An O atom (bonded to 1 Ga and 2 Zn; 3.60 Å from the defect) at interstitial H (charge +1; as a hydroxyl; nearest metals Zn at 2.4 Å, Zn at 2.5 Å, Ga at 2.6 Å, Zn at 2.7 Å and Ga at 3.4 Å) in amorphous Ga-Zn oxide (Ga:Zn = 1:2) was studied in DFT-r2SCAN (remark: not checked against measurements; a learned potential made the glass; includes a lasting rearrangement of the glass; without the cell's charged background, about 0.2 eV higher per unit of positive charge; with the core hole its sign may differ), where its O 1s XPS binding energy shift (initial-state approximation) referenced to the mean of all O sites in the defect-free film equals -0.51 eV and its O 1s BE shift (initial state only, same atom, defective minus pristine) equals -0.07 eV.
An O atom (bonded to 1 Ga and 3 Zn; 3.03 Å from the defect) at an O vacancy (charge +2; the missing O was bonded to 1 Ga and 2 Zn; nearest metals Zn at 2.0 Å, Zn at 2.7 Å, Ga at 2.7 Å, Zn at 2.8 Å and Zn at 3.0 Å) in Ga-Zn-O in the amorphous phase (Ga:Zn at. ratio 1:5) was studied in DFT-r2SCAN (remark: not checked against measurements; a learned potential made the glass; includes a lasting rearrangement of the glass; without the cell's charged background, about 0.2 eV higher per unit of positive charge; with the core hole its sign may differ), where its O 1s XPS binding energy shift (initial-state approximation) referenced to the mean of all O sites in the defect-free film equals 0.47 eV and its O 1s BE shift (initial state only, same atom, defective minus pristine) equals 0.06 eV.
Within DFT-r2SCAN, an O atom (bonded to 2 Ga and 1 Zn; 3.21 Å from the defect) at an O vacancy (charge +2; the missing O was bonded to 3 Ga; nearest metals Ga at 1.7 Å, Ga at 2.4 Å, Ga at 2.7 Å, Ga at 2.9 Å and Ga at 3.2 Å) in amorphous Ga-Zn oxide (Ga:Zn = 5:1) (remark: not checked against measurements; a learned potential made the glass; without the cell's charged background, about 0.2 eV higher per unit of positive charge; with the core hole its sign may differ) is found to have an O 1s XPS binding energy shift (initial-state approximation) referenced to the mean of all O sites in the defect-free film of 0.09 eV and an O 1s BE shift (initial state only, same atom, defective minus pristine) of 0.14 eV.
An O atom (bonded to 2 Ga and 1 Zn; 3.23 Å from the defect) at an O vacancy (charge +2; the missing O was bonded to 2 Ga and 2 Zn; nearest metals Ga at 2.0 Å, Zn at 2.4 Å, Ga at 2.8 Å, Zn at 2.9 Å and Zn at 3.3 Å) in amorphous indium gallium zinc oxide with an atomic ratio of In:Ga:Zn = 1:4:1 was studied in DFT-r2SCAN (remark: not checked against measurements; a learned potential made the glass; without the cell's charged background, about 0.2 eV higher per unit of positive charge; with the core hole its sign may differ), where its O 1s XPS binding energy shift (initial-state approximation) referenced to the mean of all O sites in the defect-free film equals -0.20 eV and its O 1s BE shift (initial state only, same atom, defective minus pristine) equals -0.21 eV.
Within DFT-r2SCAN, an O atom (bonded to 1 In and 3 Zn; 2.92 Å from the defect) at an O vacancy (charge +2; the missing O was bonded to 1 In and 3 Zn; nearest metals Zn at 2.0 Å, Zn at 2.1 Å, Zn at 2.5 Å, In at 2.8 Å and In at 2.9 Å) in In-Zn-O in the amorphous phase (In:Zn at. ratio 1:2) (remark: not checked against measurements; a learned potential made the glass; includes a lasting rearrangement of the glass; without the cell's charged background, about 0.2 eV higher per unit of positive charge; with the core hole its sign may differ) is found to have an O 1s XPS binding energy shift (initial-state approximation) referenced to the mean of all O sites in the defect-free film of 0.26 eV and an O 1s BE shift (initial state only, same atom, defective minus pristine) of 0.31 eV.
Within DFT-r2SCAN, an O atom (bonded to 3 Ga; 2.87 Å from the defect) at an O vacancy holding one H (charge +1; as H on metal; the missing O was bonded to 3 Ga; nearest metals Ga at 1.9 Å, Ga at 2.1 Å, Ga at 2.4 Å, Ga at 3.4 Å and Ga at 3.6 Å) in amorphous In-Ga oxide (In:Ga = 1:5) (remark: not checked against measurements; a learned potential made the glass; includes a lasting rearrangement of the glass; without the cell's charged background, about 0.2 eV higher per unit of positive charge; with the core hole its sign may differ) is found to have an O 1s XPS binding energy shift (initial-state approximation) referenced to the mean of all O sites in the defect-free film of -0.28 eV and an O 1s BE shift (initial state only, same atom, defective minus pristine) of 0.34 eV.
Within DFT-r2SCAN, an O atom (bonded to 2 In and 1 Ga; 2.72 Å from the defect) at interstitial H (charge -1; as H on metal; nearest metals Zn at 1.6 Å, In at 2.4 Å, Ga at 2.9 Å, In at 3.0 Å and In at 3.0 Å) in amorphous indium gallium zinc oxide with an atomic ratio of In:Ga:Zn = 4:1:1 (remark: not checked against measurements; a learned potential made the glass; usually not the lowest form at this charge; without the cell's charged background, about 0.2 eV higher per unit of positive charge; with the core hole its sign may differ) is found to have an O 1s XPS binding energy shift (initial-state approximation) referenced to the mean of all O sites in the defect-free film of 0.04 eV and an O 1s BE shift (initial state only, same atom, defective minus pristine) of -0.05 eV.
Within DFT-r2SCAN, an O atom (bonded to 3 In; 3.52 Å from the defect) at an O vacancy with one H 3.1 Å away (charge -1; as H on metal; the missing O was bonded to 4 In; the metals nearest to the vacant site are In at 1.7 Å, In at 1.9 Å, In at 2.2 Å, In at 3.1 Å and In at 3.7 Å) in amorphous indium gallium zinc oxide with an atomic ratio of In:Ga:Zn = 10:1:1 (remark: not checked against measurements; a learned potential made the glass; it may ionize in a larger cell; metals trap two of the electrons, and in HSE06 such forms are almost never as stable as charge +1; without the cell's charged background, about 0.2 eV higher per unit of positive charge; with the core hole its sign may differ) is found to have an O 1s XPS binding energy shift (initial-state approximation) referenced to the mean of all O sites in the defect-free film of -0.29 eV and an O 1s BE shift (initial state only, same atom, defective minus pristine) of -0.28 eV.
Within DFT-r2SCAN, an O atom (bonded to 2 In and 2 Ga; 3.50 Å from the defect) at an O vacancy (charge +2; the missing O was bonded to 3 In; nearest metals In at 2.5 Å, In at 2.6 Å, In at 2.9 Å, Ga at 3.1 Å and In at 3.2 Å) in In-Ga-O in the amorphous phase (In:Ga at. ratio 3:1) (remark: not checked against measurements; a learned potential made the glass; includes a lasting rearrangement of the glass; without the cell's charged background, about 0.2 eV higher per unit of positive charge; with the core hole its sign may differ) is found to have an O 1s XPS binding energy shift (initial-state approximation) referenced to the mean of all O sites in the defect-free film of 0.42 eV and an O 1s BE shift (initial state only, same atom, defective minus pristine) of 0.07 eV.
An O atom (bonded to 2 In and 1 Zn; to 3 In and 1 Zn without the defect; 2.42 Å from the defect) at an O vacancy (charge +2; the missing O was bonded to 3 In and 1 Zn; nearest metals In at 2.0 Å, Zn at 2.2 Å, In at 2.4 Å, In at 2.5 Å and In at 3.5 Å) in In-Zn-O in the amorphous phase (In:Zn at. ratio 1:1) was studied in DFT-r2SCAN (remark: not checked against measurements; a learned potential made the glass; without the cell's charged background, about 0.2 eV higher per unit of positive charge; with the core hole its sign may differ), where its O 1s XPS binding energy shift (initial-state approximation) referenced to the mean of all O sites in the defect-free film equals -0.08 eV and its O 1s BE shift (initial state only, same atom, defective minus pristine) equals 0.14 eV.
An O atom (bonded to 4 Zn; 3.97 Å from the defect) at interstitial H (charge +1; as a hydroxyl; nearest metals Zn at 2.4 Å, Zn at 2.4 Å, Zn at 2.5 Å, Zn at 2.7 Å and In at 2.7 Å) in amorphous indium gallium zinc oxide with an atomic ratio of In:Ga:Zn = 1:1:4 was studied in DFT-r2SCAN (remark: not checked against measurements; a learned potential made the glass; without the cell's charged background, about 0.2 eV higher per unit of positive charge; with the core hole its sign may differ), where its O 1s XPS binding energy shift (initial-state approximation) referenced to the mean of all O sites in the defect-free film equals 0.60 eV and its O 1s BE shift (initial state only, same atom, defective minus pristine) equals 0.39 eV.
Within DFT-r2SCAN, an O atom (bonded to 3 In and 1 Zn; 3.67 Å from the defect) at an O vacancy with one H 3.3 Å away (charge -1; as H on metal; the missing O was bonded to 3 In and 1 Zn; the metals nearest to the vacant site are In at 1.7 Å, In at 2.1 Å, In at 2.5 Å, In at 2.7 Å and Zn at 3.7 Å) in amorphous In-Ga-Zn oxide (In:Ga:Zn = 3:1:2) (remark: not checked against measurements; a learned potential made the glass; it may ionize in a larger cell; metals trap two of the electrons, and in HSE06 such forms are almost never as stable as charge +1; without the cell's charged background, about 0.2 eV higher per unit of positive charge; with the core hole its sign may differ) is found to have an O 1s XPS binding energy shift (initial-state approximation) referenced to the mean of all O sites in the defect-free film of -0.41 eV and an O 1s BE shift (initial state only, same atom, defective minus pristine) of 0.05 eV.